Formula & Space group & Method & Remark & Result \\
\hline
wurtzite-stannite Ag₂HgSnS₄ & - & r²SCAN + SOC & The undoped crystal's own electrons and holes change the coefficient by 10 μV/K or more up to 10¹⁹ per cm³ at 600 K and up to 10¹⁹ at 900 K, and the second set's often at heavier doping and lower temperature too. Those values, of which some even have their sign reversed, hang on the gap, and on giving electrons and holes the same relaxation time. r2SCAN usually makes a gap too narrow. HSE06 gives these bands a gap of 1.04 eV & thermoelectric power of the undoped crystal parallel to the a axis at room temperature -303 uV/K; thermoelectric power of the undoped crystal parallel to the a axis at 600 K -184 uV/K; thermoelectric power of the undoped crystal parallel to the a axis at 900 K -133 uV/K; Seebeck coefficient S_b of the undoped material at room temperature -593 uV/K; Seebeck coefficient S_b of the undoped material at 600 K -313 uV/K; Seebeck coefficient S_b of the undoped material at 900 K -224 uV/K \\
SrSi₇P₁₀ & P1, No. 1 & r2SCAN meta-GGA & signs depend on the cell's orientation & electro-optical coefficient r11 4.54 pm/V; electro-optical coefficient r32 3.04 pm/V; electro-optical coefficient r43 2.59 pm/V; electro-optical coefficient r13 -2.31 pm/V; electro-optical coefficient r51 -2.27 pm/V; electro-optical coefficient r62 -1.70 pm/V \\